{"compound": "SrYAl4", "space_group": "I-4m2", "method": "HISS", "electronic DOS in a window of about ±0.2 eV centered on the Fermi energy [states/eV per atom]": 0.513}
{"compound": "ZrPtGe", "space_group": "P63mc", "method": "hybrid DFT (HSE06)", "electronic DOS in a window of about ±0.2 eV centered on the Fermi energy [states/eV per atom]": 0.208, "shear modulus (VRH average) [GPa]": 72.34, "modulus of elasticity (Hill average) [GPa]": 188.0, "elastic stiffness c11 [GPa]": 278.6, "elastic stiffness c12 [GPa]": 151.7, "elastic stiffness c13 [GPa]": 90.62}
{"compound": "CsCl-type MnPd", "system": "-1.2% biaxial strain parallel to (001)", "method": "TM", "remark": "not the ground state", "electronic DOS in a window of about ±0.2 eV centered on the Fermi energy [states/eV per atom]": 0.514, "spin polarization P close to the Fermi level [%]": -47.98, "maximum local spin moment [μB]": 3.959, "average in-plane stress (tensile positive) [GPa]": 0.596, "experiment": "unstrained MnPd (P4/mmm): ordered moment = 4.4 μB (for Mn, neutron diffraction)"}
{"compound": "K6Hg3O", "space_group": "C2/m", "method": "rev-vdW-DF2", "electronic DOS in a window of about ±0.2 eV centered on the Fermi energy [states/eV per atom]": 0.522}
{"compound": "Ti2Rh2Co3Ni", "space_group": "Fmmm", "system": "uniaxial strain ∥ [001]: +1.2%", "method": "mBEEF", "electronic DOS in a window of about ±0.2 eV centered on the Fermi energy [states/eV per atom]": 0.744}
{"compound": "FePt2", "space_group": "Immm", "method": "DFT (LDA)", "electronic DOS in a window of about ±0.2 eV centered on the Fermi energy [states/eV per atom]": 0.979, "average vF [10⁵ m/s]": 3.609, "spin polarization P close to the Fermi level [%]": 2.72, "maximum local spin moment [μB]": 2.886}
{"compound": "NiSi (nickel monosilicide)", "space_group": "Immm", "method": "DFT (LDA)", "electronic DOS in a window of about ±0.2 eV centered on the Fermi energy [states/eV per atom]": 0.495, "average vF [10⁵ m/s]": 4.362}
{"compound": "Rh3In4", "space_group": "Cmmm", "method": "DFT-PBEsol", "electronic DOS in a window of about ±0.2 eV centered on the Fermi energy [states/eV per atom]": 0.477, "shear modulus (VRH average) [GPa]": 57.25, "modulus of elasticity (Hill average) [GPa]": 151.5, "isotropic Poisson ratio (VRH)": 0.323, "polycrystalline longitudinal sound velocity [km/s]": 4.663, "speed of sound (shear waves, polycrystal) [km/s]": 2.383}